DFT results

Compound, Symmetry, System, Theory, Remark, Result
bare Ru(0001) surface, -, "one impact of a neutral 15 eV Ar atom, perpendicular impact, aimed 0.77 Å laterally from a surface Ru at the very top and 1.30 Å from a deeper Ru 2.0 Å beneath the top, 0 K slab, at the instant of greatest force on the projectile", PBEsol on r2SCAN geometries, "not checked against measurements; one trajectory, not a mean", potential energy change ΔE_pot from the resting slab and far-off projectile 9.38 eV
the gas-phase insertion WBr5 + SiF2 → W(SiBrF2)Br4, -, -, ωB97X-D3(BJ), an atom bridges the metal and another atom in the product, W Hirshfeld charge (product) 0.26 e; Si Hirshfeld charge (product) 0.37 e
"amorphous mixed oxide of indium, gallium and zinc in the atomic proportions 1:4:1", -, "O atom (bonded to 1 In, 1 Ga and 1 Zn at 1.80 to 2.09 Å), pristine, quenched model 5", r2SCAN, such values missed their lab check; a learned potential made the glass, ¹⁷O C_Q 5.26 MHz; electric-field-gradient (EFG) asymmetry η 0.56
clean β-Ga2O3(010) surface, -, "surface Ga atom (bonded to H and 3 O; 0.1 Å above the adsorbate-free surface's top heavy atom) beside reacted GeH4 (split into GeH3 (on O) and H (on Ga)), surface coverage 0.73 nm⁻²", r2SCAN+rVV10, "the surface is metastable, as it has a lower form; other products may be lower", length of the Ga–H bond 1.53 Å; minimum bond distance r_min(Ga–O) 1.86 Å; longest Ga-O bond distance 1.93 Å
"Nb(110) slab, initially bare, with I surface coverage of 1.1 atoms per square nanometre", -, 0.92 nm² surface cell, r2SCAN+rVV10, -, "pre-modification mean Bader charge of surface Nb that becomes bonded to 1 added I -0.10 e; post-modification mean Bader charge of surface Nb bound to 1 added I 0.07 e; initial mean bond distance to back-bonded Nb neighbors, intact bonds, for surface Nb that takes up 1 added I 2.827 Å; mean bond distance from surface Nb carrying 1 added I to its back-bonded Nb neighbours, intact bonds, after modification 2.856 Å"
α-cristobalite SiO2 (101) with silanol number α_OH = 4.9 nm⁻² (single silanols), -, "O atom (in BrHOSb; bonded to H and Sb; accepting an H bond from O, donating an H bond to O) of the adsorbed product of the step O-SbBr2* + H2O → O-SbBr(OH)* + HBr (earlier: SbBr3 binds at O-H and loses Br as HBr), surface coverage 0.61 nm⁻²", r2SCAN ΔSCF on r2SCAN+rVV10 geometries, "its lab check passed, but had no case like this; the product may have lower forms; less sure, as electrons probably drifted into a level that the hole pulls down", "E_B(O 1s) (adsorbate-free surface E_vac = 0, calibrated to one experimental line) 537.80 eV; O 1s core-level shift with respect to the substrate line -0.17 eV; O 1s final-state shift vs. the substrate line -0.43 eV"
β-Si3N4(0001) with 6.0 NH2 and 6.0 NH per nm², -, "C atom (in a molecule with no bond to the surface; bonded to N and 3 C; one of 2 alike) of intact adsorbed Mo(NtBu)2(NMe2)2, coverage 0.67 per nm²", r2SCAN ΔSCF on r2SCAN+rVV10 geometries, not checked against measurements, core-level C 1s binding-energy shift (relative to C bonded to N and 3 C in gaseous Mo(NtBu)2(NMe2)2) -0.37 eV; initial-state part of the C 1s shift (relative to C bonded to N and 3 C in gaseous Mo(NtBu)2(NMe2)2) 0.19 eV; final-state (screening) part of the C 1s shift (relative to C bonded to N and 3 C in gaseous Mo(NtBu)2(NMe2)2) -0.56 eV
alpha-Al2O3, R-3c, "Ca on Al's site next to Zr on Al's site, charge +2, spin 1, about C1 symmetry, nucleus: O with 4 Al at 1.87 to 2.19 Å and 1 O at 2.14 Å, with the most spin, mean of 2 alike", r2SCAN on HSE06 geometries, -, ¹⁷O NQCC -7.39 MHz; N↑ − N↓ in the atom's Voronoi cell 0.447 electrons
amorphous phase of LaAlO3, -, "one Kr atom, at one cell's bottleneck, in a ring of 1 Al, 4 La and 5 O atoms, centred 1.32 Å from the nearest atom of the undisturbed glass, closest contact Kr to O 2.73 Å", rev-vdW-DF2 on r2SCAN+rVV10 geometries, not checked against measurements; a learned potential made the glass; bonds of the glass change; a lower path may be missing, "bottleneck energy of the easiest permeation path through the glass, relative to the permeant in vacuum 4.72 eV"
free-standing (100) slab of polar orthorhombic (Pca21) HfO2 with 6 cation layers, -, "polar axis c, 1×2 cell, bare, doped with 1 Y for Hf and 1 interstitial H per 51 Å² cell, dopants in the middle layers", LDA on r2SCAN+rVV10 geometries, not checked against measurements; the doped film is only metastable, "solution energy, taking up bixbyite Y2O3 and H2O and giving off monoclinic HfO2 -0.042 eV per Y; abs. change in face-to-face E_vac offset (doped vs. undoped) 0.23 eV"
AlN, -, "yttrium–titanium defect pair (Y_Al–Ti_Al), charge 0, spin 1/2, about Cs symmetry, nucleus: Ti with 4 N at 1.96 to 2.05 Å, part of the defect and with the most spin", r2SCAN on HSE06 geometries, -, N↑ − N↓ in the atom's Voronoi cell 0.787 electrons
adsorbate-free Ge(001)-(2x1), -, "band of the Ge-B stretch of BH2 bonded to two Ge (the lower in wavenumber of 2 such; one mode per cell) at the reacting site after the step BH3(g) → BH2* + H* (at the two atoms of one dimer (bare Ge and bare Ge)), cell area 2.6 nm²", PBEsol, "not checked against measurements; other bonds also changed, which the equation doesn't show; the product may have lower forms", "integrated IR absorption intensity per cell, polarised along the surface normal 0.4 km/mol"